First-principles data

Task: estimate the LDA result for ordered Sn₀.₅Si₀.₁₂₅Ge₀.₃₇₅ [P3m1].
Answer: V/N 26.9 A^3/atom

Q: What does PBEsol give for Pb3Zr2TiO9 [Pm]?
A: The theoretical VBM–CBM gap is 2.49 eV.

Measurements on unstrained CdTe (F-43m) find a band gap of 1.45 eV (bulk).
Task: estimate the PBE result for zinc-blende CdTe [F-43m] (+2.4% uniaxial strain along [110]).
Answer: theoretical VBM–CBM gap 0.54 eV

Q: What does PBEsol give for ordered Hf₀.₂₅Zr₀.₂₅Ti₀.₅S₂ [Pmm2]?
A: The magnetization M is 0.02 μB per atom.